Simulation summary

Ge on Sc's site in ScAl (space group Pm-3m) was studied in PBEsol on r²SCAN geometries (remark: not checked against measurements), where its solution energy of Ge relative to bulk Ge and bulk Sc equals 1.28 eV.
A substitutional Au impurity at the Nb site in trigonal Nb2N (space group P-31m) (Δμ_i ≤ 0 and vacancy E_f ≥ 0 as the only bounds on the rich limits, no limits from other compounds) was studied in r2SCAN meta-GGA (remark: not checked against measurements), where its solution energy of Au under Nb-rich conditions, relative to bulk Au equals 3.25 eV and its solution energy of Au under N-rich conditions, relative to bulk Au equals 1.67 eV.